Simulation summary

TiRhPtAu (space group I-4m2), (100)-oriented surface, 9.9 Å thick film; PBEsol; surface energy 2.32 J/m²